Crystal  Symmetry  System  Functional  Remark  Result
Al0.75Sc0.25N:Hf with compensating cation vacancies, layered hexagonal with the layers fixed flat, cation-site fractions 6.25% Hf and 2.08% vacant  -  clamped to the wurtzite phase's (0001) plane at 0% biaxial strain, one quasi-random Al32Sc12Hf3N48 cell  DFT-r2SCAN  not checked against measurements  total energy relative to the wurtzite-structure film 205.7 meV per formula unit
the Σ5 (310)[001] symmetric tilt grain boundary in fcc Cu  -  pulled along its normal at 0 K with the lateral lattice held, 40-site bicrystal 3.6 Å across at its narrowest with boundaries 12 Å apart, 520 eV cutoff, strain counted from the clean bicrystal's length, tension positive  DFT-r2SCAN  -  normal stress at 0% strain 1.0 GPa; normal stress at 3% strain 6.0 GPa; normal stress at 6% strain 10.0 GPa; normal stress at 9% strain 12.6 GPa; normal stress at 12% strain 15.2 GPa; normal stress at 15% strain 17.3 GPa
a single Al adatom at a close-packed step of Nb(110)  -  -  DFT-PBEsol  -  ΔE(terrace → step foot) -1.066 eV
reaction CH3CH2OH* + F* → CH3CH2O* + HF* on Ru(0001) precovered with 11.8 F per nm²  -  1.02 nm² cell  RPBE//rev-vdW-DF2  it binds differently on the clean surface  E_TS(covered) − E_TS(clean), both relative to the gas phase 1.57 eV
Al2O3-on-silicon system with (001) substrate orientation  -  Al atom (bonded to 5 O at 1.77 to 2.04 Å; 2.6 Å from the defect's centre; 2.0 Å into the amorphous Al2O3 from the interface) at an O vacancy with added 2 H (charge 0; 0.2 Å into the Si from the interface) in a stack  r²SCAN ΔSCF on HSE06 geometries  atoms' shifts narrowly missed their lab check; one small model of the interface; includes a wider rearrangement of the stack; the frozen core made Al's shifts 12% off in test molecules  aluminum 2p binding energy minus its average over the interior of the amorphous Al2O3 lacking the defect -0.10 eV
interstitial hydrogen near the SiO2/Si(111) heterointerface  -  0.8 Å into the Si from interface 1, bonded to 2 Si at charge +1, bonded to 1 Si at charge -1, Fermi level at the VBM of Si, against H2 molecules  HISS  one site in one model; its depth differs with its charge; not checked against measurements  E_f (q = -1) 2.80 eV
a-SiO2 with 4.1 surface OH sites per nm²  -  band of the symmetric C-H stretch of CH3 bonded to C (mixed with the antisymmetric C-H stretch of CH2 bonded to C and N; one mode per cell) at the reacting site after the step (O)2Hf(NEtMe)2* + H2O → (O)2Hf(NEtMe)(OH)* + HNEtMe (earlier: Hf(NEtMe)4 binds at O-H and loses NEtMe as HNEtMe, then the grafted group loses NEtMe as HNEtMe to another O-H), 1.5 nm² cell  DFT-PBEsol  such values missed their lab check in r2SCAN+rVV10; one small patch, and a learned potential made the glass; the product may have lower forms  ω_harm 2951 cm-1
Co(iPr-dad)2 adsorbed on Co/Si-terminated CoSi(100) precovered with 10.2 H per nm²  -  1.56 nm² cell, iPr-dad: 1,4-diisopropyl-1,4-diazabutadiene  rev-vdW-DF2  this method missed its lab check on clean surfaces; it binds differently on the clean surface  adsorption energy difference from the bare surface (positive if weaker) 0.86 eV
gas-phase reaction between HfF4 and SiCl3 yielding HfF3 and SiCl3F by abstraction  -  -  ωB97M-V//ωB97X-D3(BJ)  -  Eckart transmission coefficient for the highest-energy transition state at 100 °C 1; Eckart transmission coefficient for the highest-energy transition state at 200 °C 1; Eckart transmission coefficient for the highest-energy transition state at 300 °C 1; Eckart transmission coefficient for the highest-energy transition state at 400 °C 1
homogeneous gas reaction in which In(C2H5)2Cl and Zn(C2H5)2 swap ligands to yield In(C2H5)3 and Zn(C2H5)Cl  -  -  collision-limit rate theory on ωB97M-V//ωB97X-D3(BJ)  not checked against measurements; no saddle was found, and the real rate may be far lower  log10 of an upper limit on the rate constant (cm³ molecule⁻¹ s⁻¹) at 100 °C in the high-pressure limit -11.1; log10 of an upper limit on the rate constant (cm³ molecule⁻¹ s⁻¹) at 200 °C in the high-pressure limit -10.9; log10 of an upper limit on the rate constant (cm³ molecule⁻¹ s⁻¹) at 300 °C in the high-pressure limit -10.8; log10 of an upper limit on the rate constant (cm³ molecule⁻¹ s⁻¹) at 400 °C in the high-pressure limit -10.7
amorphous In-Ga-Zn-O (In:Ga:Zn = 2:1:1)  -  O atom (neighbours Ga at 1.82 Å (which has 4 O), In at 2.13 Å (6 O), In at 2.31 Å (5 O); 2.36 Å from the defect) at an O vacancy (charge 0; the missing O was bonded to 2 Ga and 1 Zn; nearest metals Ga at 1.4 Å, Ga at 1.5 Å, Zn at 2.1 Å, Ga at 2.8 Å and Ga at 3.7 Å), 1 eV broadening, energy scale calibrated to ZnO's measured peak  LAK with a full core hole on r²SCAN geometries  not checked against measurements; a learned potential made the glass  cross-section at the top of the only O K-edge NEXAFS peak 1.12 Mb
hydrolysis of the Si–Cl bond in Si(SiH3)3–Cl (a cluster model of halogen-etched silicon) in aqueous solution  -  6 further explicit waters, in pure water, direct path with no adduct  PBE0-D3(BJ)/SMD//B3LYP-D4  this method missed its lab check  effective activation Gibbs energy at 25 °C (maximum rise above the lowest preceding minimum, reactants included) 34.5 kJ/mol; base-10 logarithm of the per-bond Eyring rate (s⁻¹) in neat water at 25 °C 6.7
(0001) face of β-Si3N4 bearing 6.0 NH2 and 6.0 NH per 100 Å²  -  reaction N-SiH(NMe2)2* + N → N-SiH(NMe2)(NMeCH2)* + NH (hydrogen abstraction by a radical; following N-H* + SiH(NMe2)3 → N-SiH(NMe2)2* + HNMe2; the grafted Si is bonded to one NH of the surface), 1.50 nm² cell  HSE06-D3(BJ)//r²SCAN+rVV10  not checked against measurements; its electronic state is in doubt  back-reaction barrier from the surface-bound products 0.37 eV
subsurface interstitial H under the Al-terminated Al3Ti(110) surface  -  the most weakly bound atom of an adsorbed layer of 10.0 H atoms/nm² (7 per cell), with the others left on the surface, most stable site 2.15 to 5 Å deep  r²SCAN+rVV10 on rescaled rev-vdW-DF2 geometries  the same calculation in rev-vdW-DF2 missed its lab check on pure metals  relative energy vs. surface H 0.33 eV
trigonal V2N  P-31m  gallium diffusing by the vacancy mechanism, on V's site, paired with a vacancy of V  DFT-r2SCAN  -  QTAIM charge of Ga in the ground-state configuration 0.12 e; Ga magnetic moment in the lowest-energy configuration 0 Bohr magnetons; ground-state relaxation volume 1.3 Å^3; minimum Ga-N distance in the ground state 1.95 Å; minimum Ga-V distance in the ground state 2.41 Å
HfZrO4  Pc  Al on Zr's site next to W on Hf's site, polar orthorhombic phase, Hf and Zr in alternate (001) planes, charge -3, spin 1, about C1 symmetry, nucleus: Hf with 7 O at 2.07 to 2.22 Å, 3.31 Å from the atom with the most spin  DD-PBE0 on HSE06 geometries  -  net unpaired spin inside the atomic Voronoi polyhedron 0.025 electrons